HfZrAl5Si in No. 25 (spin-orbit: if heavy) was studied in the Boltzmann equation for a metal (r²SCAN, scaled by Ziman's formula, with PBEsol's spin-orbit correction), where its phonon-limited resistivity at 77 K from the Ziman formula (r2SCAN, including any spin-orbit correction) equals 1.40 μΩ-cm.

Ir2Si in No. 225 (spin-orbit: if heavy) was studied in the Boltzmann equation for a metal (r²SCAN, scaled by Ziman's formula, with PBEsol's spin-orbit correction), where its phonon-limited resistivity at 77 K from the Ziman formula (r2SCAN, including any spin-orbit correction) equals 1.57 μΩ-cm.

LaLuTe2 in No. 166 (spin-orbit: if heavy) was studied in the Boltzmann equation for a metal (r²SCAN, scaled by Ziman's formula, with PBEsol's spin-orbit correction), where its phonon-limited resistivity at 77 K from the Ziman formula (r2SCAN, including any spin-orbit correction) equals 9.08 μΩ-cm.

Zr4Mo3Re5 in No. 187 (spin-orbit: if heavy) was studied in the Boltzmann equation for a metal (r²SCAN, scaled by Ziman's formula, with PBEsol's spin-orbit correction), where its phonon-limited resistivity at 77 K from the Ziman formula (r2SCAN, including any spin-orbit correction) equals 12.64 μΩ-cm.

OsIr3Al4 in No. 229 (spin-orbit: if heavy) was studied in the Boltzmann equation for a metal (r²SCAN, scaled by Ziman's formula, with PBEsol's spin-orbit correction), where its phonon-limited resistivity at 77 K from the Ziman formula (r2SCAN, including any spin-orbit correction) equals 0.30 μΩ-cm.

Sc2HfB6 in No. 191 (spin-orbit: if heavy) was studied in the Boltzmann equation for a metal (r²SCAN, scaled by Ziman's formula, with PBEsol's spin-orbit correction), where its phonon-limited resistivity at 77 K from the Ziman formula (r2SCAN, including any spin-orbit correction) equals 0.34 μΩ-cm.

Within the Boltzmann equation for a metal (r²SCAN, scaled by Ziman's formula, with PBEsol's spin-orbit correction), YAu8Al4 in No. 139 is found to have a phonon-limited resistivity at 77 K from the Ziman formula (r2SCAN, including any spin-orbit correction) of 8.91 μΩ-cm.

BaPt3Zn2 in No. 191 (spin-orbit: if heavy) was studied in the Boltzmann equation for a metal (r²SCAN, scaled by Ziman's formula, with PBEsol's spin-orbit correction), where its phonon-limited resistivity at 77 K from the Ziman formula (r2SCAN, including any spin-orbit correction) equals 2.54 μΩ-cm.